Simulation summary

| Compound | System | Method | Remark | ¹⁷O C_Q [MHz] | Asymmetry parameter η of the electric field gradient tensor |
|---|---|---|---|---|---|
| amorphous InGaZnO4 | O atom (bonded to 3 In and 1 Ga; 2.95 Å from the defect) at an O vacancy (charge +2; the missing O was bonded to 2 In, 1 Ga and 1 Zn; nearest metals Ga at 2.2 Å, Zn at 2.4 Å, In at 2.4 Å, In at 3.0 Å and Zn at 3.4 Å) | r²SCAN | such values missed their lab check; a learned potential made the glass | 2.69 | 0.77 |